DFT results

| compound | system | theory | conduction band minimum below the vacuum level [eV] | lab value |
|---|---|---|---|---|
| zinc blende indium phosphide (110) surface | 4.2 Å thin film | HSE06@PBE | 3.4 | electron affinity 4.38 eV (single crystal, (110) face, photoelectric threshold minus gap) |